Computed values

Within r2SCAN meta-GGA, an O atom (bonded to 3 In; 1.73 Å from the defect) at interstitial H (charge +1; as a hydroxyl; nearest metals Zn at 2.4 Å, In at 2.6 Å, Ga at 2.7 Å, In at 3.1 Å and In at 3.1 Å) in amorphous 3:1:1 indium-gallium-zinc oxide (remark: not checked against measurements; a learned potential made the glass; without the cell's charged background, about 0.2 eV higher per unit of positive charge; with the core hole its sign may differ) is found to have an initial-state O 1s core-level shift (CLS) from the mean O binding energy in the defect-free film of 0.04 eV and an initial-state oxygen 1s core-electron binding energy minus that of the same atom without the defect of 0.14 eV.